{"compound": "NaCa2InCl8", "space_group": "P2/m", "method": "r2SCAN + spin-orbit coupling", "valence-band spin splitting [meV]": 0.00, "spin-splitting coefficient αVB [eV Å]": 0.00, "spin-splitting energy ΔE (CB) [meV]": 0.00, "conduction-band spin-splitting constant α [eV Å]": 0.00}
{"compound": "Ag3ZrF7", "space_group": "Cm", "method": "r2SCAN + spin-orbit coupling", "valence-band spin splitting [meV]": 43, "spin-splitting energy ΔE (CB) [meV]": 0.00}